Calculated properties

Formula, Space group, Method, Remark, Calculated excess of the optical onset over the energy gap [eV], Optical absorption edge at 10 μm⁻¹ (direct transitions only) [eV], Direct absorption coefficient at 589 nm [per μm], Theoretical maximum power conversion efficiency of a 0.5 μm thick solar cell from direct absorption [%]
Sr4PbTe5 (strontium lead telluride), #139, r2SCAN+rVV10 shifted to the HSE06 gap, -, 0.00, 2.19, 4.5, 24.8
ReBr2Cl2, #12, r2SCAN+rVV10 shifted to the HSE06 gap, -, 0.28, 2.55, 0.00, 13.3
ordered Hg0.25Zn0.75Te, #31, r2SCAN+rVV10 shifted to the HSE06 gap, -, 0.08, 2.78, 3.9, 26.8
BaCuF6 (barium copper fluoride), #2, r2SCAN shifted to the HSE06 gap, -, 0.11, 2.60, 2.5, 15.8
K4NpPu3S8 (potassium neptunium plutonium sulfide), #166, r2SCAN+rVV10 shifted to the HSE06 gap, -, 0.00, 1.90, 14, 29.0
BiMgO3 (bismuth magnesium oxide), #146, r2SCAN shifted to the HSE06 gap, -, 0.65, 2.63, 0.00, 5.3
ordered Cs1.5Rb0.5Po, #115, r2SCAN+rVV10 shifted to the HSE06 gap, -, 0.45, 3.14, 0.00, 9.3
CaGa2P2 (calcium gallium phosphide), #194, r2SCAN shifted to the HSE06 gap, -, 1.06, 2.69, 2.4, 8.5
Li2HgGeSe4, #121, r2SCAN+rVV10 shifted to the HSE06 gap, -, 0.05, 2.79, 2.5, 22.4
Lu2PdO4 (lutetium palladium oxide), #64, r2SCAN shifted to the HSE06 gap, -, 0.75, 2.90, 0.00, 4.9
K2PbPuSe4 (potassium lead plutonium selenide), #10, r2SCAN+rVV10 shifted to the HSE06 gap, -, 0.34, 1.78, 6.9, 18.0
Mn2PtO6 (manganese platinum oxide), #150, r2SCAN+U shifted to the HSE06 gap, -, 0.04, 2.03, 17, 27.3
RbPuTe2 (rubidium plutonium telluride), #194, r2SCAN+rVV10 shifted to the HSE06 gap, -, 0.73, 2.33, 0.53, 12.3
Na2NiSe2, Cmc21, r2SCAN shifted to the HSE06 gap, -, 0.54, 2.69, 0.00, 9.6
Ho2Cu2O2SeS, #99, r2SCAN shifted to the HSE06 gap, 4f levels left out, 0.05, 3.63, 0.00, 11.0
TlSr3RhO6, R-3c, r2SCAN shifted to the HSE06 gap, -, 0.80, 2.89, 0.043, 8.5
MgRuNbO6 (magnesium ruthenium niobium oxide), #102, r2SCAN shifted to the HSE06 gap, -, 0.10, 2.64, 0.00, 12.4
CsBiS2 (cesium bismuth sulfide), #166, r2SCAN+rVV10 shifted to the HSE06 gap, -, 0.72, 3.01, 0.00, 7.8
CrTiF6 (chromium titanium fluoride), #2, r2SCAN+U shifted to the HSE06 gap, -, 0.12, 3.10, 0.00, 6.8
GeWO4, #15, r2SCAN+U shifted to the HSE06 gap, -, 0.06, 3.13, 0.00, 9.2
CaZnV2O6 (calcium zinc vanadium oxide), #2, r2SCAN+U shifted to the HSE06 gap, -, 0.06, 2.72, 0.00, 11.4
K7NbAs4 (potassium niobium arsenide), #31, r2SCAN+rVV10 shifted to the HSE06 gap, -, 0.05, 2.03, 18, 23.2
ordered MgW0.5Mo0.5O3, #14, r2SCAN+U shifted to the HSE06 gap, -, 0.37, 2.27, 3.0, 22.1
C8H6CuN3, P21/c, r2SCAN+rVV10 shifted to the HSE06 gap, -, 0.09, 2.69, 0.00, 9.5